r2SCAN+SOC predicts that an atomically thin sheet of Ta₂S [P4/nmm] (1 monolayer) (remark: doubtful: it includes the strain energy of another functional's geometry) has an energy of formation of -0.67 eV per atom.
DFT-LDA gives NbTaCl₆Br₂ [C2] (remark: doubtful: it includes the strain energy of another functional's geometry) an energy of formation of -1.46 eV per atom.
DFT-LDA gives an atomically thin sheet of V₂ZrHf₂Se₁₀ [C2/m] (1 monolayer) (remark: doubtful: it includes the strain energy of another functional's geometry) an energy of formation of -0.99 eV per atom.
SCAN+rVV10 gives Sc₆S₅ [C2/m] an energy of formation of -1.98 eV per atom.
r²SCAN gives Po2SO3 [Pn-3m] (remark: doubtful) an energy of formation of -0.32 eV per atom.
DFT-LDA gives Cu₂SiSe₃ [Cc] (remark: doubtful: it includes the strain energy of another functional's geometry) an energy of formation of -0.16 eV per atom.
r2SCAN+SOC gives In₈Pt₃PdZr₄ [I4/mmm] (remark: doubtful: it includes the strain energy of another functional's geometry) an energy of formation of -0.48 eV per atom.
HSE gives Cd₃SnS₄ [I4̄2m] an energy of formation of -0.55 eV per atom.
r²SCAN gives NiZr₂Si₂ [C2/m] an energy of formation of -0.97 eV per atom.
GGA-PBEsol predicts that Pt₂Mo₅Nb [P4̄m2] has an energy of formation of -0.18 eV per atom.
DFT-LDA gives HfSbS₄ [C2/m] (remark: doubtful: it includes the strain energy of another functional's geometry) an energy of formation of -0.95 eV per atom.
r²SCAN gives ZnLa₂Mg [P4/mmm] an energy of formation of -0.23 eV per atom.